rhombohedral SnY8Sb3Te4 (R-3m), neutral Te_Sb defect, 32-atom supercell, referenced to the pure elements; DFT-HSE06 (remark: doubtful: it includes the strain energy of another functional's geometry); E_form: -0.12 eV
monoclinic Y4SbBi3 (P2/c), Se_Bi defect (site 3 of 3), sublattice concentration 1/12; DFT-PBEsol; substitution energy E_sub: -1.72 eV
rhombohedral AlGa3P3Sb (R3m); B3PW91; calculated widest band gap in the vicinity of the Fermi level: 0.950 eV; calculated E_LUMO − E_HOMO: 0.950 eV
orthorhombic Mo2S3Se (Pmc21), two-dimensional structure, 4L; rVV10; energy of cleavage: 0.51 J m⁻²